With DFT-PBEsol, we obtain for RbK4AgAs2 (rubidium potassium silver arsenide) [No. 166] a heat of formation of -0.34 eV per atom.

With M06-2X, we obtain for BaAgBi intermetallic [No. 194] (remark: doubtful) a theoretical lowest direct bandgap of 2.374 eV.

With DFT-PBEsol, we obtain for Hf4TiAl3 intermetallic [No. 69] (+1.5% biaxial strain in the (001) plane) a V/N of 18.8 Å³ per atom.

With DFT-PBEsol, we obtain for Ca4CoNi3Ga8 intermetallic [No. 8] (on the lattice of Ba4CoNi3Ga8) a theoretical E_gap of 0.00 eV.

With PET-OMat-S (machine-learned potential), we obtain for In4NAs2Sb [No. 160] (-3% uniaxial strain along [0001]) a V/N of 27.3 Å³ per atom.

Calculations on CaMgSb (calcium magnesium antimonide) [No. 139] with r2SCAN+rVV10 yield a density of electronic states g(E) within roughly 0.2 eV on either side of the Fermi level of 0.209 states/eV per atom.

With LDA (VWN), we obtain for YCoGa5 intermetallic [No. 123] a density of electronic states g(E) within roughly 0.2 eV on either side of the Fermi level of 0.277 states/eV per atom.

With DFT-PBEsol, we obtain for TiV4W intermetallic [No. 216] a V/N of 14.0 Å³ per atom.

With DFT-HSE06, we obtain for FeCo4Pt6Ni intermetallic [No. 25] (remark: doubtful: the cell isn't fully relaxed) a V/N of 14.1 Å³ per atom.

With HSEsol, we obtain for L10 AuCu [P4/mmm] a theoretical E_gap of 0.00 eV.

Calculations on Ni3N [P6322] (+2% biaxial strain in the (10-10) plane) with r2SCAN+rVV10 yield a density of electronic states g(E) within roughly 0.2 eV on either side of the Fermi level of 0.580 states/eV per atom.

Calculations on Pb2ZrSnO6 (lead zirconium tin oxide) [No. 123] with LAK yield a theoretical E_gap of 2.94 eV.